DFT results

crystal & symmetry & method & enthalpy of formation [eV/atom] \\
\hline
trigonal Ta₃₂PbSr₇O₈₈ & No. 149 & r2SCAN & -3.2 \\